First-principles data

We ran HSE06 on MnPd<sub>3</sub>Pt<sub>2</sub> (C2) (remark: not the ground state) and found that its net magnetic moment is 1.02 μB per atom.
We ran MACE-MPA-0 (machine-learned potential) on Ti<sub>5</sub>Se<sub>4</sub> (I4/m) and found that its volume is 18.5 Å³ per atom.
We ran WC on TiPtNiZn (I-4m2) (remark: doubtful: it includes the strain energy of another functional's geometry) and found that its formation energy is -0.64 eV per atom.
We ran HSE06 on the (100) facet of Ag<sub>3</sub>AsS<sub>4</sub> (Pmn2<sub>1</sub>) (3.9 Å thin film) and found that its calculated band gap is 2.67 eV.
We ran HSE06 on a neutral Zn interstitial in ZnSnO3 (R32) (40-atom cell, from the pure elements) (remark: doubtful: it includes the strain energy of another functional's geometry) and found that its formation energy is 4.06 eV.
We ran HSE12s on Ta<sub>4</sub>Nb<sub>3</sub>C<sub>7</sub> (R-3m) and found that its density of states within about 0.4 eV of the Fermi level is 0.271 states/eV per atom.
We ran LDA on CaBi<sub>2</sub>O<sub>4</sub> (Fdd2) and found that its volume is 15.9 Å³ per atom.
When Sn replacing Te (Sn<sub>Te</sub>) in stannite Cu<sub>2</sub>ZnSiTe<sub>4</sub> (1 out of 16) is calculated with r²SCAN, the substitution energy is 1.78 eV.
We ran HSE06 on the (110) facet of NaAuC<sub>2</sub> (P4/mmm) (13.1 Å thin film) and found that its calculated smallest direct gap is 2.338 eV.
When Pb replacing Ga (Pb<sub>Ga</sub>) (site 1 of 2) in MnGa<sub>2</sub>S<sub>4</sub> (I-4) (1 out of 10) is calculated with r²SCAN, the net spin moment of the cell is 24 μB and the largest spin moment on one atom is 4.381 μB.
We ran r²SCAN+D3(BJ) on a neutral Sn-site vacancy (V<sub>Sn</sub>) (site 1 of 4) in a sheet of MgSn<sub>4</sub>ZnO<sub>6</sub> (calculated in a cell of 36 atoms) (remark: doubtful) and found that its ionization potential is 5.28 eV.
When a neutral Ge-site vacancy (V<sub>Ge</sub>) (site 3 of 3) in Ti<sub>5</sub>Pt<sub>3</sub>Ni<sub>2</sub>Ge<sub>5</sub> (C2) (30 atoms per supercell, pure elements as reference) is calculated with GGA-PBEsol, the formation energy is 4.61 eV.
We ran GGA-PBEsol on the (110) facet of Sc<sub>4</sub>CoCu<sub>3</sub> (P4/mmm) (4.5 Å thin film) and found that its mean distance to the nearest neighbour is 2.500 Å, its distance between the film's outermost nuclei is 2.404 Å and its shortest distance between two atoms is 2.415 Å.
When Ga replacing Mo (Ga<sub>Mo</sub>) (site 1 of 2) in MoN (P6<sub>3</sub>/mmc) (1 out of 16) is calculated with GGA-PBEsol, the density of states within about 0.4 eV of the Fermi level is 0.388 states/eV per atom.
We ran LDA on a neutral Sn antisite on the Te site (Sn<sub>Te</sub>) (site 6 of 7) in Sn<sub>4</sub>Ge<sub>4</sub>SeTe<sub>7</sub> (P1) (32 atoms per supercell, pure elements as reference) (remark: doubtful: it includes the strain energy of another functional's geometry) and found that its formation energy is 1.43 eV.
When F substituting for O (next to 3 Ge) in GeSiO4 (Pmmm) (1 in 32) is calculated with r²SCAN, the lattice constant a is 2.788 Å, the lattice constant b is 6.096 Å, the lattice constant c is 6.161 Å, the mean distance from the doped site to its 3 nearest neighbours is 1.985 Å and the change in volume per atom is 2.044 %.
When a neutral Se-site vacancy (V<sub>Se</sub>) in BaAg<sub>2</sub>InSe<sub>4</sub> (I-42m) (calculated in a cell of 32 atoms) is calculated with HSE06, the density of states within about 0.4 eV of the Fermi level is 0.175 states/eV per atom.
When a neutral vanadium-site vacancy (v<sub>V</sub>) in Ti<sub>2</sub>VO<sub>6</sub> (P4<sub>2</sub>/mnm) (36 atoms per supercell, pure elements as reference) is calculated with r²SCAN, the formation energy is 9.28 eV.
We ran optPBE-vdW on MgZn<sub>2</sub>Te<sub>3</sub> (Cc) and found that its calculated smallest direct gap is 1.510 eV.
We ran r²SCAN on Ti6In2N (P-3m1) and found that its lattice constant a is 5.932 Å and its lattice constant c is 4.793 Å.
We ran HSE06 on the (10-10) facet of In<sub>5</sub>AlAs<sub>6</sub> (P31m) (12.7 Å thin film) and found that its calculated band gap is 1.49 eV.
When Hf<sub>2</sub>Mo<sub>3</sub>Si (P6<sub>3</sub>/mmc) is calculated with HSE06, the density of states within about 0.4 eV of the Fermi level is 0.581 states/eV per atom.
We ran AK13 on cubic SrTiO3 (Pm-3m) and found that its calculated widest gap near the Fermi level is 2.358 eV and its calculated gap between filled and empty levels is 2.358 eV. Experimentally, SrTiO3 (Pm-3m) has a band gap of 3.2 eV (cubic perovskite).
We ran GGA-PBEsol on the (11-20) facet of Sc<sub>3</sub>Zr (P-6m2) (6.5 Å thin film) and found that its density of states within about 0.2 eV of the Fermi level is 1.725 states/eV per atom.